Calculated properties

Calculations on the (110) surface of cubic RuPdP [F-43m] (7.8 Å thick film) with GGA-PBEsol yield a work function φ of 4.8 eV.
With BEEF-vdW, we obtain for the (100) surface of CrB-type TaB (4.9 Å thick film) a work function φ of 4.4 eV. Measurements on TaB (Cmcm) find a work function of 2.89 eV.
Calculations on the (110) surface of tetragonal WPt2Cu [P4/mmm] (3.9 Å thick film) with SOGGA yield a work function φ of 5.1 eV.
Calculations on the (110) surface of tetragonal Ta2MoMn [P4/mmm] (8.8 Å thick film) with HSEsol yield a work function φ of 4.7 eV.
Calculations on the (001) surface of PuSb [Fm-3m] (6.2 Å film) with HSEsol yield a work function φ of 4.4 eV.
With DFT-LDA, we obtain for the (111) surface of cubic ZrCd3 [Pm-3m] (10.0 Å thick film) a work function φ of 4.2 eV.
Calculations on the (11-20) surface of rhombohedral BaSrCuGe [R3m] (4.3 Å thick film) with GGA-PBEsol yield a work function φ of 2.6 eV.
Calculations on the (10-10) surface of trigonal Mg6Pt2Ag [P-3m1] (15.9 Å thick film) with r²SCAN+SOC yield a work function φ of 3.4 eV.